Computed values

Task: estimate the PBEsol result for an isolated sheet of arsenious sulfide (in the unit cell of As2Se3).
Answer: ionization energy 5.66 eV

Q: What does PBEsol give for an isolated sheet of stannous selenide (in the unit cell of GeSe)?
A: The ionization energy is 4.09 eV.

Task: estimate the HSEsol result for a sheet of SnS2.
Answer: ionization energy 7.38 eV

Task: estimate the HSE06@PBE result for an isolated sheet of SnBrI (remark: doubtful).
Answer: ionization energy 6.64 eV

Q: What does HSE06@PBE give for a sheet of BiSb5Te9 (-2% uniaxial strain in its plane, at right angles to a shortest lattice vector)?
A: The ionization energy is 5.21 eV.

Task: estimate the rev-vdW-DF2 result for an isolated sheet of Mo3WSe8 (molybdenum tungsten selenide).
Answer: ionization energy 5.31 eV

Q: What does PBE0@PBE give for a sheet of InGaS2 (+1% uniaxial strain along a shortest lattice vector)?
A: The ionization energy is 7.17 eV.

Task: estimate the PBE result for an isolated sheet of GeSnSe4 (+0.8% in-plane biaxial strain).
Answer: ionization energy 5.89 eV

Task: estimate the TPSS result for an isolated sheet of GeSb2Se2Te2 (+1.5% in-plane biaxial strain) (remark: doubtful).
Answer: ionization energy 5.85 eV

Task: estimate the LDA result for an isolated sheet of WMoS4 (tungsten molybdenum sulfide).
Answer: ionization energy 6.04 eV

Q: What does HSE06 give for an isolated sheet of VReS4 (vanadium rhenium sulfide)?
A: The ionization energy is 6.08 eV.

Q: What does HSE06 give for an isolated sheet of diarsenic tritelluride (-0.75% uniaxial strain along the shortest lattice vector)?
A: The ionization energy is 4.94 eV.

Task: estimate the HSE06 result for a sheet of Hf2TiS3Se3.
Answer: ionization energy 6.12 eV

Task: estimate the WC result for an isolated sheet of MoSSe.
Answer: ionization energy 5.60 eV

Task: estimate the WC result for a sheet of HfSn2S5Se (remark: doubtful).
Answer: ionization energy 6.09 eV

Q: What does PBEsol give for a sheet of HfS3 (+2.4% biaxial strain in its plane)?
A: The ionization energy is 6.00 eV.

Q: What does r2SCAN give for an isolated sheet of SbGaSe2Te (+1% in-plane biaxial strain) (remark: doubtful)?
A: The ionization energy is 4.53 eV.

Q: What does PBE+D3(BJ) give for an isolated sheet of tin(IV) oxide?
A: The ionization energy is 8.36 eV.

Task: estimate the PBEsol result for an isolated sheet of Pt4SeS7 (+2% in-plane biaxial strain) (remark: doubtful).
Answer: ionization energy 6.31 eV

Q: What does PBEsol give for an isolated sheet of AlIn4GaS6 (aluminum indium gallium sulfide) (in the unit cell of AlIn4GaSe6) (remark: doubtful)?
A: The ionization energy is 5.88 eV.

Task: estimate the PBE result for an isolated sheet of zirconium(IV) selenide.
Answer: ionization energy 5.62 eV

Task: estimate the PBEsol+D3 result for an isolated sheet of tin(II) oxide.
Answer: ionization energy 5.56 eV

Task: estimate the PBEsol result for an isolated sheet of InScSTe2 (remark: doubtful).
Answer: ionization energy 4.95 eV

Q: What does HSE06@PBE give for an isolated sheet of MoSeTe (+2.4% in-plane uniaxial strain perpendicular to the shortest lattice vector, other dimensions fixed)?
A: The ionization energy is 5.14 eV.

Task: estimate the SCAN result for an isolated sheet of W2MoO6 (tungsten molybdenum oxide).
Answer: ionization energy 6.74 eV

Q: What does HSEsol give for an isolated sheet of Sn4Te3Se?
A: The ionization energy is 4.58 eV.

Task: estimate the PBE result for an isolated sheet of Hf2TiS6 (hafnium titanium sulfide) (-1.5% in-plane biaxial strain).
Answer: ionization energy 6.29 eV

Task: estimate the PBE+SOC result for an isolated sheet of WMoSe4 (tungsten molybdenum selenide) (-0.5% in-plane biaxial strain).
Answer: ionization energy 5.01 eV

Q: What does LAK give for an isolated sheet of ZrSSe (remark: doubtful)?
A: The ionization energy is 6.44 eV.

Task: estimate the LDA result for a sheet of GaTe.
Answer: ionization energy 5.12 eV

Q: What does HSE06 give for an isolated sheet of ZrSnS4 (zirconium tin sulfide) (+2% in-plane uniaxial strain perpendicular to the shortest lattice vector, other dimensions fixed)?
A: The ionization energy is 7.25 eV.

Q: What does PBEsol give for an isolated sheet of Pt3TeS2Se3 (+2% in-plane biaxial strain)?
A: The ionization energy is 5.65 eV.